| crystal | case | functional | result |
|---|---|---|---|
| isolated neutral Cu–Ge atom pair | putative electronic ground state | scalar-relativistic r²SCAN | HOMO level at 2 Å separation -4.41 eV |
| isolated neutral Cl–As atom pair | putative electronic ground state | scalar-relativistic r²SCAN | HOMO level at 1.8 Å separation -5.10 eV; HOMO level at 2 Å separation -5.59 eV |
| isolated neutral P–Cd atom pair | putative electronic ground state | scalar-relativistic r²SCAN | HOMO level at 0.6 Å separation -2.11 eV; HOMO level at 0.7 Å separation -4.88 eV; HOMO level at 0.8 Å separation -6.96 eV; HOMO level at 0.9 Å separation -6.36 eV; HOMO level at 1 Å separation -6.30 eV; HOMO level at 1.1 Å separation -6.02 eV |
| an isolated pair of neutral Ca and Ti atoms | lowest electronic state found | scalar-relativistic r²SCAN | HOMO level at 0.2 Å separation -7.96 eV; HOMO level at 0.25 Å separation -5.30 eV; HOMO level at 0.3 Å separation -5.04 eV; HOMO level at 0.35 Å separation -4.23 eV; HOMO level at 0.4 Å separation -4.69 eV; HOMO level at 0.45 Å separation -5.90 eV |
| isolated neutral As–I atom pair | putative electronic ground state | scalar-relativistic r²SCAN | HOMO level at 0.3 Å separation -2.97 eV; HOMO level at 0.35 Å separation -1.97 eV; HOMO level at 0.4 Å separation -1.38 eV; HOMO level at 0.45 Å separation -3.16 eV; HOMO level at 0.5 Å separation -2.43 eV; HOMO level at 0.6 Å separation -3.22 eV |
| isolated neutral P–Xe atom pair | putative electronic ground state | scalar-relativistic r²SCAN | HOMO level at 1.2 Å separation -3.40 eV; HOMO level at 1.3 Å separation -3.48 eV; HOMO level at 1.4 Å separation -3.57 eV; HOMO level at 1.5 Å separation -3.66 eV; HOMO level at 1.6 Å separation -3.76 eV; HOMO level at 1.8 Å separation -3.91 eV |
| isolated neutral Li–Zr atom pair | putative electronic ground state | scalar-relativistic r²SCAN | HOMO level at 0.35 Å separation -3.51 eV; HOMO level at 0.4 Å separation -3.85 eV; HOMO level at 0.45 Å separation -3.92 eV; HOMO level at 0.5 Å separation -3.87 eV; HOMO level at 0.6 Å separation -3.68 eV; HOMO level at 0.7 Å separation -3.49 eV |
| isolated neutral Na–Rb atom pair | putative electronic ground state | scalar-relativistic r²SCAN | HOMO level at 0.5 Å separation -3.32 eV; HOMO level at 0.6 Å separation -2.15 eV; HOMO level at 0.7 Å separation -2.73 eV; HOMO level at 0.8 Å separation -2.08 eV; HOMO level at 0.9 Å separation -3.26 eV; HOMO level at 1 Å separation -3.32 eV |